DFT results

Compound  Space group  System  Theory  Remark  Result
Sn2Pb3Se5S  C2/m  -  MS-PBEl  -  density of states within about 0.4 eV of the Fermi level 0.258 states/eV per atom
In3GaP4  Pm-3m  -  MN12-SX  doubtful: the k-mesh, or the interpolation on it, may be too coarse  density of states within about 0.4 eV of the Fermi level 0.430 states/eV per atom
monoclinic NaSrBO3 (sodium strontium orthoborate)  C2/m  -  GGA-PBEsol  -  mean distance from Sr to its 17 nearest neighbours 2.902 Å
tetragonal Cs2IrCl4Br2 (100) surface  I4/mmm  slab thickness = 14.8 Å  r²SCAN  -  electron affinity 6.19 eV
B3Si  Imma  -  WC  doubtful: it includes the strain energy of another functional's geometry  formation energy -0.04 eV/atom
rhombohedral Cr3Mo3Ge2  R32  -  OFR2  doubtful: it includes the strain energy of another functional's geometry  formation energy -0.07 eV/atom
tetragonal Fe2Pt (001) surface  I41/amd  slab thickness = 5.6 Å  GGA-PBEsol  -  work function 5.02 eV
tetragonal AgCu5P  P4/mmm  neutral vacancy on the Cu sublattice (V_Cu) (11-fold site), supercell of 28 atoms  r2SCAN+SOC  -  density of states within about 0.4 eV of the Fermi level 0.330 states/eV per atom
Ti2Sn  P63/mmc  Bi substituting for Sn, 1 in 12  r²SCAN  -  substitution energy 0.94 eV
tetragonal Mg2YPt9  P4/mmm  Ca replacing Mg (Ca_Mg), on 1 of 4 sublattice sites  r²SCAN  -  substitution energy 0.00 eV
monoclinic Sc2W2C3  C2/m  -  GGA-PBEsol  -  elastic Debye temperature 523.6 K
CaTi2O4-type ferrous chromite  -  neutral Cr-on-Fe antisite defect (Cr_Fe), supercell of 42 atoms  HSEsol  -  calculated gap between filled and empty levels 2.474 eV; net spin moment of the cell 0.000 μB; largest spin moment on one atom 3.656 μB
cubic W3Ag  Pm-3m  -  OFR2  -  density of states within about 0.4 eV of the Fermi level 0.585 states/eV per atom
orthorhombic Hf4Bi5Sb3  Fmm2  -  PET-MAD-S 1.6 (machine-learned potential)  -  volume 25.9 Å³/atom
orthorhombic AgC4N3 (silver(I) tricyanomethanide)  Ima2  2D form, number of layers: 2  r2SCAN+D4  doubtful  hole mass (harmonic mean over directions) 5.055 m_e
NaSO2Br  P21/m  (010) surface, 11.0 Å film  r²SCAN  -  surface energy 0.12 J/m2